Calculated properties

Mg₈Au₂Sn in Cm, no. 8 / DFT-r2SCAN / plasma frequency 4.71 eV / rms Fermi velocity 7.58 ×10⁵ m/s / resistivity times mean free path 18.3 ×10⁻¹⁶ Ω m² / lowest plasma frequency 4.32 eV / highest plasma frequency 5.02 eV / resistivity times mean free path along best axis 16.4 ×10⁻¹⁶ Ω m²